First-principles data

wurtzite AlN [P6_3mc, no. 186], uniaxial ε_[0001] = +2%, ε⊥ = 0 / MEAM (force field) / strain energy: 4.605 meV per atom / longitudinal stress in uniaxial tension (+) or compression (−): 6.989 GPa
CdHfO3 [R3c] / r2SCAN / cell volume per atom: 12.8 Å³ per atom
Sc3Ga2N5 [I4/mmm, no. 139] / r2SCAN / E_f: -1.32 eV atom⁻¹
alpha-GeTe [R3m] / HSE03 / calculated smallest direct gap: 0.636 eV